DFT results

With r²SCAN+rVV10, we obtain for TlCdO2Cl (R-3m) an exfoliation energy per unit area of 14.4 meV/Å² and a depth of the freestanding layer's conduction band minimum below the vacuum level of 7.57 eV.